{"compound": "InGaZnO4 (amorphous, low density, 5.24 g/cm³)", "system": "In atom (neighbours O at 1.98, 2.06, 2.11 and 2.20 Å; nearest metal Ga at 3.34 Å; 4.55 Å from the defect) at an O vacancy (charge +1; the missing O was bonded to 2 Ga and 2 Zn; nearest metals Ga at 1.7 Å, Ga at 1.9 Å, Zn at 2.5 Å, Zn at 3.3 Å and Zn at 3.7 Å)", "method": "HSE06 on r2SCAN geometries", "remark": "a learned potential made the glass; this form is never the stable one in HSE06", "Ns↑ − Ns↓ in the atom's PAW sphere [electrons]": 0.003, "α minus β p-electron population in the atom's PAW sphere [electrons]": 0.002, "d contribution to the atomic spin moment inside the PAW sphere [electrons]": 0.000}
{"compound": "non-crystalline In–Ga–Zn oxide with [In]:[Ga]:[Zn] = 1:2:1", "system": "O atom (neighbours Ga at 1.88 Å (which has 3 O), In at 2.10 Å (6 O), In at 2.24 Å (6 O); 3.44 Å from the defect) at an O vacancy (charge +1; the missing O was bonded to 1 In, 1 Ga and 1 Zn; nearest metals Ga at 1.9 Å, Zn at 2.0 Å, In at 2.9 Å, Ga at 3.1 Å and Ga at 3.2 Å)", "method": "HSE06 on r2SCAN geometries", "remark": "a learned potential made the glass; this form is never the stable one in HSE06", "Ns↑ − Ns↓ in the atom's PAW sphere [electrons]": 0.007, "α minus β p-electron population in the atom's PAW sphere [electrons]": 0.067}
{"compound": "amorphous In-Ga-Zn oxide (In:Ga:Zn = 1:1:2)", "system": "O atom (neighbours Zn at 1.94 Å (which has 3 O), Ga at 1.97 Å (4 O), Zn at 2.00 Å (4 O), Zn at 2.06 Å (4 O); 2.47 Å from the defect) at an O vacancy (charge +1; the missing O was bonded to 2 In and 2 Zn; nearest metals Zn at 1.8 Å, In at 2.2 Å, In at 2.5 Å, Zn at 2.6 Å and Ga at 3.3 Å)", "method": "r²SCAN", "remark": "a learned potential made the glass; this form is never the stable one in HSE06", "Ns↑ − Ns↓ in the atom's PAW sphere [electrons]": 0.006, "α minus β p-electron population in the atom's PAW sphere [electrons]": 0.032}
{"compound": "amorphous In-Ga-Zn oxide (In:Ga:Zn = 2:1:1)", "system": "O atom (neighbours Ga at 1.92 Å (which has 5 O), In at 2.22 Å (6 O), In at 2.32 Å (6 O), In at 2.39 Å (5 O); 2.55 Å from the defect) at interstitial H (charge 0; as H on metal; nearest metals Ga at 1.9 Å, Zn at 2.6 Å, Ga at 2.7 Å, Ga at 2.8 Å and In at 2.9 Å)", "method": "LAK on r2SCAN geometries", "remark": "a learned potential made the glass; this form is never the stable one in HSE06", "Ns↑ − Ns↓ in the atom's PAW sphere [electrons]": 0.001, "α minus β p-electron population in the atom's PAW sphere [electrons]": 0.033}
{"compound": "Ga2O3 (amorphous)", "system": "O atom (neighbours Ga at 1.87 Å (which has 4 O), Ga at 1.92 Å (4 O), Ga at 2.07 Å (5 O); 2.29 Å from the defect) at an O vacancy (charge +1; the missing O was bonded to 3 Ga; nearest metals Ga at 1.7 Å, Ga at 2.0 Å, Ga at 2.3 Å, Ga at 3.1 Å and Ga at 3.2 Å)", "method": "LAK on r2SCAN geometries", "remark": "a learned potential made the glass; this form is never the stable one in HSE06", "Ns↑ − Ns↓ in the atom's PAW sphere [electrons]": 0.008, "α minus β p-electron population in the atom's PAW sphere [electrons]": 0.039}
{"compound": "amorphous Ga-Zn oxide (Ga:Zn = 1:2)", "system": "O atom (neighbours Ga at 1.84 Å (which has 4 O), Zn at 1.93 Å (3 O), Zn at 2.14 Å (4 O); 2.18 Å from the defect) at an O vacancy holding one H (charge 0; as H on metal; the missing O was bonded to 1 Ga and 2 Zn; nearest metals Ga at 1.8 Å, Zn at 1.9 Å, Zn at 2.1 Å, Zn at 3.0 Å and Ga at 3.4 Å)", "method": "HSE06 on r2SCAN geometries", "remark": "a learned potential made the glass; this form is never the stable one in HSE06", "Ns↑ − Ns↓ in the atom's PAW sphere [electrons]": 0.004, "α minus β p-electron population in the atom's PAW sphere [electrons]": 0.049}
{"compound": "amorphous In-Ga oxide (In:Ga = 1:5)", "system": "O atom (neighbours Ga at 1.85 Å (which has 4 O), Ga at 1.90 Å (4 O), Ga at 1.96 Å (5 O); 2.46 Å from the defect) at an O vacancy holding two H (charge +1; as two H on metals; the missing O was bonded to 1 In and 3 Ga; nearest metals Ga at 2.1 Å, Ga at 2.3 Å, In at 2.3 Å, Ga at 2.9 Å and In at 3.6 Å)", "method": "LAK on r2SCAN geometries", "remark": "a learned potential made the glass; the structure isn't a minimum in HSE06; this form is never the stable one in HSE06", "Ns↑ − Ns↓ in the atom's PAW sphere [electrons]": 0.003, "α minus β p-electron population in the atom's PAW sphere [electrons]": 0.071}
{"compound": "amorphous In-Zn oxide (In:Zn = 1:2)", "system": "O atom (neighbours Zn at 1.92 Å (which has 4 O), In at 2.20 Å (6 O), In at 2.28 Å (6 O), In at 2.31 Å (6 O); H at 2.24 Å; 2.24 Å from the defect) at interstitial H (charge 0; as H on metal; nearest metals Zn at 1.7 Å, Zn at 1.8 Å, In at 2.3 Å, In at 2.7 Å and Zn at 3.5 Å)", "method": "r²SCAN", "remark": "a learned potential made the glass; this form is never the stable one in HSE06", "Ns↑ − Ns↓ in the atom's PAW sphere [electrons]": 0.005, "α minus β p-electron population in the atom's PAW sphere [electrons]": 0.118}
{"compound": "non-crystalline In–Ga–Zn oxide with [In]:[Ga]:[Zn] = 1:3:2", "system": "O atom (neighbours Ga at 1.83 Å (which has 4 O), Ga at 1.87 Å (4 O), Zn at 2.02 Å (4 O); 1.45 Å from the defect) at an O vacancy (charge +1; the missing O was bonded to 2 Ga and 1 Zn; nearest metals Ga at 1.6 Å, Zn at 1.9 Å, Ga at 2.5 Å, Ga at 3.0 Å and In at 3.5 Å)", "method": "HSE06 on r2SCAN geometries", "remark": "a learned potential made the glass; it may ionize in a larger cell; this form is never the stable one in HSE06", "Ns↑ − Ns↓ in the atom's PAW sphere [electrons]": 0.013, "α minus β p-electron population in the atom's PAW sphere [electrons]": 0.038}
{"compound": "amorphous gallium-zinc oxide (5:1 Ga:Zn)", "system": "H atom (neighbours Ga at 1.68 Å (which has 4 O), Ga at 1.86 Å (3 O); nearest O at 2.48 and 2.60 Å) at an O vacancy holding one H (charge 0; as H on metal; the missing O was bonded to 3 Ga; nearest metals Ga at 1.5 Å, Ga at 1.8 Å, Ga at 2.1 Å, Ga at 3.2 Å and Ga at 3.7 Å)", "method": "HSE06 on r2SCAN geometries", "remark": "a learned potential made the glass; this form is never the stable one in HSE06", "Ns↑ − Ns↓ in the atom's PAW sphere [electrons]": 0.050}
{"compound": "non-crystalline In–Ga–Zn oxide with [In]:[Ga]:[Zn] = 1:1:4", "system": "O atom (neighbours Zn at 2.00 Å (which has 4 O), Zn at 2.00 Å (4 O), Zn at 2.06 Å (4 O), In at 2.25 Å (5 O); 2.62 Å from the defect) at interstitial H (charge 0; as H on metal; nearest metals Zn at 1.8 Å, Zn at 1.9 Å, Zn at 2.9 Å, Zn at 2.9 Å and Ga at 3.2 Å)", "method": "LAK on r2SCAN geometries", "remark": "a learned potential made the glass; this form is never the stable one in HSE06", "Ns↑ − Ns↓ in the atom's PAW sphere [electrons]": 0.003, "α minus β p-electron population in the atom's PAW sphere [electrons]": 0.051}
{"compound": "amorphous gallium-zinc oxide (2:1 Ga:Zn)", "system": "O atom (neighbours Ga at 1.85 Å (which has 3 O), Ga at 1.97 Å (5 O), Zn at 2.06 Å (4 O), Ga at 2.17 Å (5 O); 3.34 Å from the defect) at an O vacancy (charge +1; the missing O was bonded to 2 Ga and 2 Zn; nearest metals Ga at 1.8 Å, Zn at 2.1 Å, Ga at 2.4 Å, Zn at 2.5 Å and Ga at 3.4 Å)", "method": "LAK on r2SCAN geometries", "remark": "a learned potential made the glass; this form is never the stable one in HSE06", "Ns↑ − Ns↓ in the atom's PAW sphere [electrons]": 0.006, "α minus β p-electron population in the atom's PAW sphere [electrons]": 0.053}